Simulation summary

Calculations on the (11-20) surface of CsKBr2 (R-3m) (5.0 Å film) with PBE yield a mean distance to the nearest neighbour of 3.244 Å, a distance between the film's outermost nuclei of 2.649 Å and a shortest distance between two atoms of 3.165 Å. Calculations on an IrCoSi<sub>2</sub>(100) slab (P2<sub>1</sub>) (4.6 Å film) with PBEsol yield a mean distance to the nearest neighbour of 2.326 Å, a distance between the film's outermost nuclei of 2.945 Å and a shortest distance between two atoms of 2.283 Å. Calculations on a Co<sub>2</sub>NiSi<sub>6</sub>(10-10) slab (P-3m1) (6.5 Å film) with PBEsol yield a mean distance to the nearest neighbour of 2.264 Å, a distance between the film's outermost nuclei of 5.351 Å and a shortest distance between two atoms of 2.249 Å. With PBEsol, we obtain for the (11-20) surface of MoP (P-6m2) (9.6 Å film) a mean distance to the nearest neighbour of 2.404 Å, a distance between the film's outermost nuclei of 8.277 Å and a shortest distance between two atoms of 2.356 Å. Calculations on a CsMnP(100) slab (P4/nmm) (9.5 Å film) with PBEsol yield a mean distance to the nearest neighbour of 2.616 Å, a distance between the film's outermost nuclei of 8.857 Å and a shortest distance between two atoms of 2.175 Å. With PBE+D3(BJ), we obtain for a free-standing 2D crystal of InSbTe<sub>3</sub> (R3m) (3 layers) a mean distance to the nearest neighbour of 2.981 Å, a height between the outermost atoms of 26.75 Å and a mean spacing of the layers of 9.818 Å. Calculations on a CoZrP<sub>2</sub>(100) slab (P4/nmm) (3.6 Å film) with PBE yield a mean distance to the nearest neighbour of 2.292 Å, a distance between the film's outermost nuclei of 2.635 Å and a shortest distance between two atoms of 2.119 Å. With r²SCAN+D3(BJ), we obtain for a sheet of Sn3GeS8 (P2/m) (2 layers) a mean distance to the nearest neighbour of 2.500 Å, a height between the outermost atoms of 9.005 Å and a mean spacing of the layers of 5.970 Å. With PBEsol, we obtain for a HfTiO<sub>4</sub>(001) slab (P2<sub>1</sub>) (15.2 Å film) a mean distance to the nearest neighbour of 1.936 Å, a distance between the film's outermost nuclei of 15.37 Å and a shortest distance between two atoms of 1.816 Å. Calculations on a NaTl-type LiZn(111) slab (Fd-3m) (7.1 Å film) with PBE yield a mean distance to the nearest neighbour of 2.577 Å, a distance between the film's outermost nuclei of 6.401 Å and a shortest distance between two atoms of 2.547 Å. With PBEsol, we obtain for an AgCd(11-20) slab (P-6m2) (6.0 Å film) a mean distance to the nearest neighbour of 2.800 Å, a distance between the film's outermost nuclei of 4.535 Å and a shortest distance between two atoms of 2.792 Å. With PBEsol, we obtain for an InGa<sub>3</sub>As<sub>4</sub>(010) slab (Cm) (4.1 Å film) a mean distance to the nearest neighbour of 2.434 Å, a distance between the film's outermost nuclei of 2.860 Å and a shortest distance between two atoms of 2.411 Å. With rev-vdW-DF2, we obtain for a free-standing 2D crystal of 2H-WTe<sub>2</sub> (3 layers) a mean distance to the nearest neighbour of 2.742 Å, a height between the outermost atoms of 17.79 Å and a mean spacing of the layers of 7.072 Å. With r2SCAN, we obtain for a Mg<sub>2</sub>SnS<sub>3</sub>(10-10) slab (P-3m1) (9.8 Å film) a mean distance to the nearest neighbour of 2.484 Å, a distance between the film's outermost nuclei of 8.995 Å and a shortest distance between two atoms of 2.309 Å. With PBE, we obtain for the (010) surface of TiMoCu2 (Pmn21) (9.6 Å film) a mean distance to the nearest neighbour of 2.540 Å, a distance between the film's outermost nuclei of 7.906 Å and a shortest distance between two atoms of 2.444 Å. With PBE, we obtain for a B27 FeB(001) slab (8.0 Å film) a mean distance to the nearest neighbour of 1.911 Å, a distance between the film's outermost nuclei of 7.012 Å and a shortest distance between two atoms of 1.658 Å. With PBEsol, we obtain for the (001) surface of PtPdTe4 (P21/c) (13.3 Å film) a mean distance to the nearest neighbour of 2.684 Å, a distance between the film's outermost nuclei of 11.65 Å and a shortest distance between two atoms of 2.642 Å. With PBE+D3(BJ), we obtain for a free-standing 2D crystal of HfSe<sub>2</sub> (P6<sub>3</sub>/mmc) (4 layers) a mean distance to the nearest neighbour of 2.690 Å. With PBE+D3(BJ), we obtain for a free-standing 2D crystal of AlGaCl<sub>6</sub> (C2) (2 layers) a mean distance to the nearest neighbour of 2.339 Å, a height between the outermost atoms of 8.624 Å and a mean spacing of the layers of 5.919 Å. With PBEsol, we obtain for a ScGaN<sub>2</sub>(10-10) slab (R-3m) (3.6 Å film) a mean distance to the nearest neighbour of 1.972 Å, a distance between the film's outermost nuclei of 2.481 Å and a shortest distance between two atoms of 1.932 Å. With PBEsol, we obtain for a GeSiO<sub>4</sub>(100) slab (P-42<sub>1</sub>m) (8.6 Å film) a mean distance to the nearest neighbour of 1.770 Å, a distance between the film's outermost nuclei of 8.383 Å and a shortest distance between two atoms of 1.707 Å. Calculations on the (0001) surface plane of geikielite (MgTiO<sub>3</sub>) (R-3) (18.7 Å film) with PBE yield a mean distance to the nearest neighbour of 1.886 Å, a distance between the film's outermost nuclei of 17.33 Å and a shortest distance between two atoms of 1.754 Å. Calculations on a La<sub>3</sub>Ni<sub>2</sub>B<sub>2</sub>N<sub>3</sub>(100) slab (I4/mmm) (5.6 Å film) with PBEsol yield a mean distance to the nearest neighbour of 1.941 Å, a distance between the film's outermost nuclei of 3.696 Å and a shortest distance between two atoms of 1.373 Å. Calculations on a free-standing 2D crystal of Ta<sub>2</sub>PdS<sub>6</sub> (C2/m) (1 layer) with rev-vdW-DF2 yield a mean distance to the nearest neighbour of 2.410 Å, a height between the outermost atoms of 3.677 Å, a lattice constant a of 3.260 Å and a lattice constant b of 18.17 Å. Calculations on a face-centered cubic Ag(111) slab (12.0 Å film) with PBE yield a mean distance to the nearest neighbour of 2.933 Å, a distance between the film's outermost nuclei of 9.605 Å and a shortest distance between two atoms of 2.933 Å. With PBE, we obtain for a TaNb<sub>5</sub>N<sub>6</sub>(10-10) slab (P-62m) (4.4 Å film) a mean distance to the nearest neighbour of 2.117 Å, a distance between the film's outermost nuclei of 2.797 Å and a shortest distance between two atoms of 2.075 Å. With rev-vdW-DF2, we obtain for a free-standing 2D crystal of CrPt<sub>3</sub>Se<sub>8</sub> (P2/m) (2 layers) a mean distance to the nearest neighbour of 2.516 Å, a height between the outermost atoms of 7.952 Å and a mean spacing of the layers of 5.143 Å. Calculations on a Ca<sub>3</sub>Ag<sub>3</sub>P<sub>2</sub>As(10-10) slab (P-62m) (12.1 Å film) with PBEsol yield a mean distance to the nearest neighbour of 2.683 Å, a distance between the film's outermost nuclei of 11.02 Å and a shortest distance between two atoms of 2.507 Å. Calculations on a Hg<sub>4</sub>ZnTe<sub>5</sub>(100) slab (I-4m2) (9.3 Å film) with PBE yield a mean distance to the nearest neighbour of 2.762 Å, a distance between the film's outermost nuclei of 7.648 Å and a shortest distance between two atoms of 2.633 Å. Calculations on a Ni<sub>3</sub>Ge<sub>2</sub>(11-20) slab (P-6m2) (7.7 Å film) with PBEsol yield a mean distance to the nearest neighbour of 2.338 Å, a distance between the film's outermost nuclei of 6.120 Å and a shortest distance between two atoms of 2.215 Å. With PBEsol, we obtain for the (100) surface of PdAu3 (I4/mmm) (8.1 Å film) a mean distance to the nearest neighbour of 2.796 Å, a distance between the film's outermost nuclei of 6.070 Å and a shortest distance between two atoms of 2.766 Å. Calculations on a rocksalt ScN(001) slab (18.1 Å film) with PBE yield a mean distance to the nearest neighbour of 2.227 Å, a distance between the film's outermost nuclei of 15.71 Å and a shortest distance between two atoms of 2.184 Å.